Computed values

- gaseous indium triiodide (InI3), In atom (bonded to 3 I), isolated molecule: r2SCAN+rVV10 length of the In–I bond 2.64 Å